Calculations on orthorhombic Bi₂Se₃ (100) (space group Pnma) (t_film = 11.7 Å) with PBE yield a mean nearest-neighbor separation of 2.777 angstrom, a height difference between the highest and lowest nuclei in the film of 11.82 angstrom and a shortest interatomic distance d_min of 2.691 angstrom.